Computed values

We ran G0W0@ωB97X-D3(BJ)//ωB97X-D3(BJ) on gaseous Rh(CO)4 (name: tetracarbonylrhodium) (remark: not checked against measurements) and found that its binding energy of occupied level 7, counted from the highest, with levels of like energy grouped is 16.2 eV, its binding energy of occupied level 8, counted from the highest, with levels of like energy grouped is 16.2 eV, its binding energy of occupied level 9, counted from the highest, with levels of like energy grouped is 16.5 eV, its binding energy of occupied level 10, counted from the highest, with levels of like energy grouped is 16.6 eV, its binding energy of occupied level 11, counted from the highest, with levels of like energy grouped is 16.9 eV and its binding energy of occupied level 12, counted from the highest, with levels of like energy grouped is 19.2 eV.
When gaseous Co(PF3)2 (name: bis(trifluorophosphine)cobalt) is calculated with G0W0@ωB97X-D3(BJ)//ωB97X-D3(BJ) (remark: not checked against measurements), the binding energy of occupied level 7, counted from the highest, with levels of like energy grouped is 8.7 eV, the binding energy of occupied level 8, counted from the highest, with levels of like energy grouped is 8.8 eV, the binding energy of occupied level 9, counted from the highest, with levels of like energy grouped is 9.5 eV, the binding energy of occupied level 10, counted from the highest, with levels of like energy grouped is 12.5 eV, the binding energy of occupied level 11, counted from the highest, with levels of like energy grouped is 13.8 eV and the binding energy of occupied level 12, counted from the highest, with levels of like energy grouped is 13.9 eV.
We ran G0W0@ωB97X-D3(BJ)//ωB97X-D3(BJ) on gaseous SiH3(Me-amd) (name: (N,N'-dimethylacetamidinato)silane) and found that its binding energy of occupied level 7, counted from the highest, with levels of like energy grouped is 13.7 eV, its binding energy of occupied level 8, counted from the highest, with levels of like energy grouped is 14.2 eV, its binding energy of occupied level 9, counted from the highest, with levels of like energy grouped is 14.6 eV, its binding energy of occupied level 10, counted from the highest, with levels of like energy grouped is 14.9 eV, its binding energy of occupied level 11, counted from the highest, with levels of like energy grouped is 15.9 eV and its binding energy of occupied level 12, counted from the highest, with levels of like energy grouped is 16.4 eV.
We ran G0W0@ωB97X-D3(BJ)//ωB97X-D3(BJ) on gaseous TiCl3(OSiMe3) (name: trichloro(trimethylsiloxo)titanium) (remark: not checked against measurements) and found that its binding energy of occupied level 7, counted from the highest, with levels of like energy grouped is 13.6 eV, its binding energy of occupied level 8, counted from the highest, with levels of like energy grouped is 13.9 eV, its binding energy of occupied level 9, counted from the highest, with levels of like energy grouped is 14.0 eV, its binding energy of occupied level 10, counted from the highest, with levels of like energy grouped is 14.5 eV, its binding energy of occupied level 11, counted from the highest, with levels of like energy grouped is 14.9 eV and its binding energy of occupied level 12, counted from the highest, with levels of like energy grouped is 15.2 eV.
We ran G0W0@ωB97X-D3(BJ)//ωB97X-D3(BJ) on gaseous P(SiMe3)Cl2 (name: dichloro(trimethylsilyl)phosphine) and found that its binding energy of occupied level 7, counted from the highest, with levels of like energy grouped is 13.2 eV, its binding energy of occupied level 8, counted from the highest, with levels of like energy grouped is 14.0 eV, its binding energy of occupied level 9, counted from the highest, with levels of like energy grouped is 14.4 eV, its binding energy of occupied level 10, counted from the highest, with levels of like energy grouped is 14.7 eV, its binding energy of occupied level 11, counted from the highest, with levels of like energy grouped is 14.9 eV and its binding energy of occupied level 12, counted from the highest, with levels of like energy grouped is 16.0 eV.
When gaseous Si(CH2Ph)(OMe)3 (name: (benzyl)trimethoxysilane) is calculated with G0W0@ωB97X-D3(BJ)//ωB97X-D3(BJ), the binding energy of occupied level 7, counted from the highest, with levels of like energy grouped is 12.3 eV, the binding energy of occupied level 8, counted from the highest, with levels of like energy grouped is 12.4 eV, the binding energy of occupied level 9, counted from the highest, with levels of like energy grouped is 13.4 eV, the binding energy of occupied level 10, counted from the highest, with levels of like energy grouped is 14.1 eV, the binding energy of occupied level 11, counted from the highest, with levels of like energy grouped is 14.3 eV and the binding energy of occupied level 12, counted from the highest, with levels of like energy grouped is 15.0 eV.
When gaseous Cr(CO)5(N2) (name: pentacarbonyl(dinitrogen)chromium) is calculated with G0W0@ωB97X-D3(BJ)//ωB97X-D3(BJ) (remark: not checked against measurements), the binding energy of occupied level 7, counted from the highest, with levels of like energy grouped is 15.7 eV, the binding energy of occupied level 8, counted from the highest, with levels of like energy grouped is 15.9 eV, the binding energy of occupied level 9, counted from the highest, with levels of like energy grouped is 16.2 eV, the binding energy of occupied level 10, counted from the highest, with levels of like energy grouped is 16.8 eV, the binding energy of occupied level 11, counted from the highest, with levels of like energy grouped is 17.0 eV and the binding energy of occupied level 12, counted from the highest, with levels of like energy grouped is 18.8 eV.
We ran G0W0@ωB97X-D3(BJ)//ωB97X-D3(BJ) on gaseous S(NEtMe)2 (name: bis(ethylmethylamido)sulfur) and found that its binding energy of occupied level 7, counted from the highest, with levels of like energy grouped is 13.3 eV, its binding energy of occupied level 8, counted from the highest, with levels of like energy grouped is 13.6 eV, its binding energy of occupied level 9, counted from the highest, with levels of like energy grouped is 13.9 eV, its binding energy of occupied level 10, counted from the highest, with levels of like energy grouped is 14.3 eV, its binding energy of occupied level 11, counted from the highest, with levels of like energy grouped is 14.6 eV and its binding energy of occupied level 12, counted from the highest, with levels of like energy grouped is 15.0 eV.
When gaseous GeMe3(OPh) (name: trimethyl(phenoxy)germane) is calculated with G0W0@ωB97X-D3(BJ)//ωB97X-D3(BJ), the binding energy of occupied level 7, counted from the highest, with levels of like energy grouped is 12.5 eV, the binding energy of occupied level 8, counted from the highest, with levels of like energy grouped is 13.3 eV, the binding energy of occupied level 9, counted from the highest, with levels of like energy grouped is 14.0 eV, the binding energy of occupied level 10, counted from the highest, with levels of like energy grouped is 14.0 eV, the binding energy of occupied level 11, counted from the highest, with levels of like energy grouped is 14.4 eV and the binding energy of occupied level 12, counted from the highest, with levels of like energy grouped is 14.6 eV.
We ran G0W0@ωB97X-D3(BJ)//ωB97X-D3(BJ) on gaseous ScCl3(NMe3) (name: trichloro(trimethylamine)scandium) (remark: not checked against measurements) and found that its binding energy of occupied level 7, counted from the highest, with levels of like energy grouped is 14.4 eV, its binding energy of occupied level 8, counted from the highest, with levels of like energy grouped is 14.6 eV, its binding energy of occupied level 9, counted from the highest, with levels of like energy grouped is 15.5 eV, its binding energy of occupied level 10, counted from the highest, with levels of like energy grouped is 17.4 eV, its binding energy of occupied level 11, counted from the highest, with levels of like energy grouped is 17.8 eV and its binding energy of occupied level 12, counted from the highest, with levels of like energy grouped is 21.3 eV.
When gaseous Mo(vtms)(CO)4 (name: tetracarbonyl(vinyltrimethylsilane)molybdenum) is calculated with G0W0@ωB97X-D3(BJ)//ωB97X-D3(BJ) (remark: not checked against measurements; a structure keeps a stray imaginary mode), the binding energy of occupied level 7, counted from the highest, with levels of like energy grouped is 13.4 eV, the binding energy of occupied level 8, counted from the highest, with levels of like energy grouped is 14.0 eV, the binding energy of occupied level 9, counted from the highest, with levels of like energy grouped is 14.4 eV, the binding energy of occupied level 10, counted from the highest, with levels of like energy grouped is 14.6 eV, the binding energy of occupied level 11, counted from the highest, with levels of like energy grouped is 14.9 eV and the binding energy of occupied level 12, counted from the highest, with levels of like energy grouped is 15.0 eV.
When gaseous SBr2 (name: sulfur dibromide) is calculated with G0W0@ωB97X-D3(BJ)//ωB97X-D3(BJ) (remark: not checked against measurements), the binding energy of occupied level 7, counted from the highest, with levels of like energy grouped is 21.2 eV, the binding energy of occupied level 8, counted from the highest, with levels of like energy grouped is 25.0 eV and the binding energy of occupied level 9, counted from the highest, with levels of like energy grouped is 26.6 eV.
When gaseous Ru(PMe3) (name: (trimethylphosphine)ruthenium) is calculated with G0W0@ωB97X-D3(BJ)//ωB97X-D3(BJ) (remark: not checked against measurements), the binding energy of occupied level 7, counted from the highest, with levels of like energy grouped is 10.3 eV, the binding energy of occupied level 8, counted from the highest, with levels of like energy grouped is 11.7 eV, the binding energy of occupied level 9, counted from the highest, with levels of like energy grouped is 13.5 eV, the binding energy of occupied level 10, counted from the highest, with levels of like energy grouped is 13.9 eV, the binding energy of occupied level 11, counted from the highest, with levels of like energy grouped is 14.7 eV and the binding energy of occupied level 12, counted from the highest, with levels of like energy grouped is 15.1 eV.
We ran G0W0@ωB97X-D3(BJ)//ωB97X-D3(BJ) on gaseous HfOF (name: fluorooxohafnium) (remark: not checked against measurements) and found that its binding energy of occupied level 7, counted from the highest, with levels of like energy grouped is 35.2 eV.
When gaseous Re(O)H (name: hydridooxorhenium) is calculated with G0W0@ωB97X-D3(BJ)//ωB97X-D3(BJ) (remark: not checked against measurements; a ground state's spin is unsure), the binding energy of occupied level 7, counted from the highest, with levels of like energy grouped is 13.9 eV, the binding energy of occupied level 8, counted from the highest, with levels of like energy grouped is 14.0 eV, the binding energy of occupied level 9, counted from the highest, with levels of like energy grouped is 14.4 eV, the binding energy of occupied level 10, counted from the highest, with levels of like energy grouped is 14.7 eV and the binding energy of occupied level 11, counted from the highest, with levels of like energy grouped is 29.1 eV.
We ran G0W0@ωB97X-D3(BJ)//ωB97X-D3(BJ) on gaseous Ru(CO)4(PH3) (name: tetracarbonyl(phosphine)ruthenium) (remark: not checked against measurements) and found that its binding energy of occupied level 7, counted from the highest, with levels of like energy grouped is 14.4 eV, its binding energy of occupied level 8, counted from the highest, with levels of like energy grouped is 14.7 eV, its binding energy of occupied level 9, counted from the highest, with levels of like energy grouped is 14.7 eV, its binding energy of occupied level 10, counted from the highest, with levels of like energy grouped is 15.3 eV, its binding energy of occupied level 11, counted from the highest, with levels of like energy grouped is 15.6 eV and its binding energy of occupied level 12, counted from the highest, with levels of like energy grouped is 16.1 eV.
We ran G0W0@ωB97X-D3(BJ)//ωB97X-D3(BJ) on gaseous LaEt3 (name: triethyllanthanum) (remark: not checked against measurements) and found that its binding energy of occupied level 7, counted from the highest, with levels of like energy grouped is 19.2 eV, its binding energy of occupied level 8, counted from the highest, with levels of like energy grouped is 22.9 eV, its binding energy of occupied level 9, counted from the highest, with levels of like energy grouped is 23.4 eV and its binding energy of occupied level 10, counted from the highest, with levels of like energy grouped is 24.8 eV.
When gaseous CH2FCHF2 (name: 1,1,2-trifluoroethane) is calculated with G0W0@ωB97X-D3(BJ)//ωB97X-D3(BJ), the binding energy of occupied level 7, counted from the highest, with levels of like energy grouped is 17.8 eV, the binding energy of occupied level 8, counted from the highest, with levels of like energy grouped is 18.9 eV, the binding energy of occupied level 9, counted from the highest, with levels of like energy grouped is 19.4 eV and the binding energy of occupied level 10, counted from the highest, with levels of like energy grouped is 19.8 eV.
We ran G0W0@ωB97X-D3(BJ)//ωB97X-D3(BJ) on gaseous RuCl2 (name: ruthenium dichloride) (remark: not checked against measurements) and found that its binding energy of occupied level 7, counted from the highest, with levels of like energy grouped is 12.1 eV, its binding energy of occupied level 8, counted from the highest, with levels of like energy grouped is 12.5 eV, its binding energy of occupied level 9, counted from the highest, with levels of like energy grouped is 12.9 eV, its binding energy of occupied level 10, counted from the highest, with levels of like energy grouped is 13.9 eV, its binding energy of occupied level 11, counted from the highest, with levels of like energy grouped is 14.1 eV and its binding energy of occupied level 12, counted from the highest, with levels of like energy grouped is 15.1 eV.
We ran G0W0@ωB97X-D3(BJ)//ωB97X-D3(BJ) on gaseous Nb(iPr)F4 (name: tetrafluoro(isopropyl)niobium) (remark: not checked against measurements) and found that its binding energy of occupied level 7, counted from the highest, with levels of like energy grouped is 14.9 eV, its binding energy of occupied level 8, counted from the highest, with levels of like energy grouped is 15.0 eV, its binding energy of occupied level 9, counted from the highest, with levels of like energy grouped is 15.5 eV, its binding energy of occupied level 10, counted from the highest, with levels of like energy grouped is 15.8 eV, its binding energy of occupied level 11, counted from the highest, with levels of like energy grouped is 15.8 eV and its binding energy of occupied level 12, counted from the highest, with levels of like energy grouped is 16.5 eV.
When gaseous CuCp(thf) (name: (cyclopentadienyl)(tetrahydrofuran)copper) is calculated with G0W0@ωB97X-D3(BJ)//ωB97X-D3(BJ) (remark: not checked against measurements), the binding energy of occupied level 7, counted from the highest, with levels of like energy grouped is 12.4 eV, the binding energy of occupied level 8, counted from the highest, with levels of like energy grouped is 12.8 eV, the binding energy of occupied level 9, counted from the highest, with levels of like energy grouped is 12.9 eV, the binding energy of occupied level 10, counted from the highest, with levels of like energy grouped is 13.2 eV, the binding energy of occupied level 11, counted from the highest, with levels of like energy grouped is 13.5 eV and the binding energy of occupied level 12, counted from the highest, with levels of like energy grouped is 14.8 eV.
We ran G0W0@ωB97X-D3(BJ)//ωB97X-D3(BJ) on gaseous HfO2 (name: hafnium dioxide) (remark: not checked against measurements) and found that its binding energy of occupied level 7, counted from the highest, with levels of like energy grouped is 25.3 eV and its binding energy of occupied level 8, counted from the highest, with levels of like energy grouped is 25.8 eV.
We ran G0W0@ωB97X-D3(BJ)//ωB97X-D3(BJ) on gaseous AlO2 (name: aluminium dioxide) (remark: not checked against measurements) and found that its binding energy of occupied level 7, counted from the highest, with levels of like energy grouped is 16.0 eV, its binding energy of occupied level 8, counted from the highest, with levels of like energy grouped is 16.2 eV, its binding energy of occupied level 9, counted from the highest, with levels of like energy grouped is 26.8 eV, its binding energy of occupied level 10, counted from the highest, with levels of like energy grouped is 29.9 eV and its binding energy of occupied level 11, counted from the highest, with levels of like energy grouped is 32.0 eV.
We ran G0W0@ωB97X-D3(BJ)//ωB97X-D3(BJ) on gaseous SiF(NMe2)3 (name: tris(dimethylamino)fluorosilane) and found that its binding energy of occupied level 7, counted from the highest, with levels of like energy grouped is 15.1 eV, its binding energy of occupied level 8, counted from the highest, with levels of like energy grouped is 15.2 eV, its binding energy of occupied level 9, counted from the highest, with levels of like energy grouped is 15.4 eV, its binding energy of occupied level 10, counted from the highest, with levels of like energy grouped is 15.6 eV, its binding energy of occupied level 11, counted from the highest, with levels of like energy grouped is 16.4 eV and its binding energy of occupied level 12, counted from the highest, with levels of like energy grouped is 16.5 eV.
We ran G0W0@ωB97X-D3(BJ)//ωB97X-D3(BJ) on gaseous Ru(CO)(tBu-dad) (name: carbonyl(1,4-di-tert-butyl-1,4-diazabutadiene)ruthenium) (remark: not checked against measurements; a ground state's spin is unsure) and found that its binding energy of occupied level 7, counted from the highest, with levels of like energy grouped is 11.5 eV, its binding energy of occupied level 8, counted from the highest, with levels of like energy grouped is 12.0 eV, its binding energy of occupied level 9, counted from the highest, with levels of like energy grouped is 12.2 eV, its binding energy of occupied level 10, counted from the highest, with levels of like energy grouped is 12.4 eV, its binding energy of occupied level 11, counted from the highest, with levels of like energy grouped is 12.5 eV and its binding energy of occupied level 12, counted from the highest, with levels of like energy grouped is 13.2 eV.
We ran G0W0@ωB97X-D3(BJ)//ωB97X-D3(BJ) on gaseous Mo(CF3)F5 (name: pentafluoro(trifluoromethyl)molybdenum) (remark: not checked against measurements) and found that its binding energy of occupied level 7, counted from the highest, with levels of like energy grouped is 17.0 eV, its binding energy of occupied level 8, counted from the highest, with levels of like energy grouped is 17.6 eV, its binding energy of occupied level 9, counted from the highest, with levels of like energy grouped is 18.2 eV, its binding energy of occupied level 10, counted from the highest, with levels of like energy grouped is 18.9 eV, its binding energy of occupied level 11, counted from the highest, with levels of like energy grouped is 20.5 eV and its binding energy of occupied level 12, counted from the highest, with levels of like energy grouped is 21.0 eV.
We ran G0W0@ωB97X-D3(BJ)//ωB97X-D3(BJ) on gaseous MoCl2 (name: molybdenum dichloride) (remark: not checked against measurements) and found that its binding energy of occupied level 7, counted from the highest, with levels of like energy grouped is 12.9 eV, its binding energy of occupied level 8, counted from the highest, with levels of like energy grouped is 13.3 eV, its binding energy of occupied level 9, counted from the highest, with levels of like energy grouped is 13.7 eV and its binding energy of occupied level 10, counted from the highest, with levels of like energy grouped is 24.4 eV.
When gaseous GaMe(OSiMe3) (name: methyl(trimethylsiloxo)gallium) is calculated with G0W0@ωB97X-D3(BJ)//ωB97X-D3(BJ) (remark: not checked against measurements), the binding energy of occupied level 7, counted from the highest, with levels of like energy grouped is 12.1 eV, the binding energy of occupied level 8, counted from the highest, with levels of like energy grouped is 13.4 eV, the binding energy of occupied level 9, counted from the highest, with levels of like energy grouped is 13.8 eV, the binding energy of occupied level 10, counted from the highest, with levels of like energy grouped is 14.2 eV, the binding energy of occupied level 11, counted from the highest, with levels of like energy grouped is 14.5 eV and the binding energy of occupied level 12, counted from the highest, with levels of like energy grouped is 16.3 eV.
When gaseous Mo(NtBu) (name: (tert-butylimido)molybdenum) is calculated with G0W0@ωB97X-D3(BJ)//ωB97X-D3(BJ) (remark: not checked against measurements; a ground state's spin is unsure), the binding energy of occupied level 7, counted from the highest, with levels of like energy grouped is 13.3 eV, the binding energy of occupied level 8, counted from the highest, with levels of like energy grouped is 14.1 eV, the binding energy of occupied level 9, counted from the highest, with levels of like energy grouped is 15.4 eV, the binding energy of occupied level 10, counted from the highest, with levels of like energy grouped is 15.7 eV, the binding energy of occupied level 11, counted from the highest, with levels of like energy grouped is 17.9 eV and the binding energy of occupied level 12, counted from the highest, with levels of like energy grouped is 22.5 eV.
When gaseous AsH2(NCO) (name: (isocyanato)arsine) is calculated with G0W0@ωB97X-D3(BJ)//ωB97X-D3(BJ), the binding energy of occupied level 7, counted from the highest, with levels of like energy grouped is 17.5 eV.
When gaseous BMe2(OPh) (name: dimethyl(phenoxy)borane) is calculated with G0W0@ωB97X-D3(BJ)//ωB97X-D3(BJ), the binding energy of occupied level 7, counted from the highest, with levels of like energy grouped is 13.2 eV, the binding energy of occupied level 8, counted from the highest, with levels of like energy grouped is 13.6 eV, the binding energy of occupied level 9, counted from the highest, with levels of like energy grouped is 14.3 eV, the binding energy of occupied level 10, counted from the highest, with levels of like energy grouped is 14.7 eV, the binding energy of occupied level 11, counted from the highest, with levels of like energy grouped is 14.8 eV and the binding energy of occupied level 12, counted from the highest, with levels of like energy grouped is 15.0 eV.
When gaseous SiH2ClI (name: chloroiodosilane) is calculated with G0W0@ωB97X-D3(BJ)//ωB97X-D3(BJ), the binding energy of occupied level 7, counted from the highest, with levels of like energy grouped is 18.1 eV.